First-principles data

adatom-reconstructed clean Si(111)-2×2, reaction GeH3Cl(g) → GeH3* + Cl* (dissociative adsorption; GeH3 goes to the Si rest atom and Cl to the Si adatom) at an adatom and the nearest rest atom (bare Si and bare Si), 1.54 nm² cell
functional: r²SCAN+rVV10
transition-state interatomic distance of the Ge–Si bond made in the reaction: 2.77 Å
transition-state interatomic distance of the Cl–Si bond made in the reaction: 3.04 Å
TS bond length of the Ge–Cl bond that is cleaved: 2.33 Å
lower bound on the magnitude of the imaginary frequency at the transition state: 146 1/cm